Q: What does EAM (force field) give for Ni2CuAl3 (space group Cmmm, orthorhombic) (under 10 GPa pressure)?
A: The volume per atom is 12.4 Å³ per atom.

Task: estimate the r2SCAN result for In4AlN2Sb3 (space group R3m, rhombohedral).
Answer: volume per atom 25.2 Å³ per atom